Computed values

1. GaAl2P2Sb (space group Imm2, orthorhombic), at the lattice parameters of GaAl2P2As: HSE06 calculated direct band gap 1.436 eV
2. Cu3AgCl4 (space group I-42m, tetragonal), biaxially strained by +0.8% in the (001) plane: r2SCAN calculated direct band gap 0.746 eV
3. CdPb3S3Se (space group R3m, rhombohedral): sX-LDA calculated direct band gap 0.824 eV
4. BeZn3Te4 (space group I-42m, tetragonal), biaxially strained by -2% in the (001) plane: r2SCAN calculated direct band gap 2.356 eV
5. Sr2AuAs (space group R-3m, rhombohedral): B1WC calculated direct band gap 1.026 eV
6. Mg4GeSe5 (space group I4/m), +0.5% biaxial strain in the (001) plane: r2SCAN calculated direct band gap 1.491 eV
7. K5AuBr4 (space group C2/m, monoclinic), at the lattice parameters of K5AuCl4: HSE06 calculated direct band gap 4.005 eV
8. ordered Sr0.75Ca0.25Se2 (space group P2, monoclinic), under uniaxial strain of +0.8% in the [001] direction: HSE06 calculated direct band gap 1.461 eV, strain energy per atom 0.176 meV per atom, uniaxial stress σ (positive in tension) 0.233 GPa
9. HgCd3S2Te2 (space group P3m1), on the lattice of HgZn3S2Te2: HSE06 calculated direct band gap 0.632 eV
10. ordered AlP0.25As0.75 (space group Pmm2, orthorhombic): HSE06 calculated direct band gap 2.104 eV
11. YScIn2N4 (space group Cmmm, orthorhombic): SCAN calculated direct band gap 0.452 eV
12. ordered Ge0.75Si0.25 (space group P3m1, trigonal): N12-SX calculated direct band gap 0.778 eV
13. ordered In2Se2.5S0.5 (space group Pm, monoclinic), at the lattice parameters of Sc4Se5S: DD-RSH-CAM calculated direct band gap 1.416 eV
14. La3Se2SF3 (space group R32, rhombohedral), at the lattice parameters of Y3Se2SF3: HSE06 calculated direct band gap 1.904 eV
15. MgSc2GeO6 (space group P-3m1, trigonal): HSE06 calculated direct band gap 0.876 eV
16. MgTiO3 (magnesium metatitanate) (space group C2/m, monoclinic): LDA+U calculated direct band gap 4.096 eV; vs measured: MgTiO3 (R-3): band gap 3.7 eV (298 K)